Simulation summary

Sc₃YO₆ [P2₁/m, No. 11] / r²SCAN / ion-clamped dielectric constant (r²SCAN) 4.51
RbLaS2 [R-3m] / r²SCAN / ion-clamped dielectric constant (r²SCAN) 4.34
antiperovskite Sr₃GeO [Pnma, No. 62] / r²SCAN / ion-clamped dielectric constant (r²SCAN) 11.23
AlGaMgTe₄ [I4̄, No. 82] / r²SCAN / ion-clamped dielectric constant (r²SCAN) 6.94